Simulation summary

DFT-r2SCAN run on MgPt5Zn4 (space group P4/mmm) finished: E_f = -0.69 eV atom⁻¹
DFT-r2SCAN run on FeCoRh2 (space group P4/mmm) finished: shear modulus = 93.0 GPa, Young's modulus of elasticity = 244 GPa, lateral contraction ratio ν = 0.31, crystal density = 10.1 g/cc, bulk modulus = 215 GPa, AU = 1.2
r²SCAN+U run on CrMnCuO4 (space group Imma) finished: K/G = 2.66, vl = 7.01 km/s, shear wave velocity = 3.51 km/s, mean sound speed = 3.94 km/s, ΘD = 539 K, glass limit of κ_lat = 1.6 W/mK
r²SCAN+rVV10 run on C14H20N2O2S (space group P21) finished: electron effective mass for density of states calculations = 13 m₀, NC (300 K) = 1.1e+21 cm^-3, energy separation to the next conduction band = 0.00 eV, hole eff. mass = 6.0 m₀, mdh* = 4.3 m₀, effective valence band density of states (300 K) = 2.2e+20 cm^-3